With rev-vdW-DF2 on r2SCAN+rVV10 geometries, we obtain for one H2O molecule in amorphous phase of Si2N2O (at one cell's lowest site, centred 3.14 Å from the nearest atom of the undisturbed glass, closest contact H to N 2.48 Å) (remark: not checked against measurements; a learned potential made the glass; for the intact gas, which may also react with the glass) a solution energy (from the free gas, negative if bound) of -0.58 eV.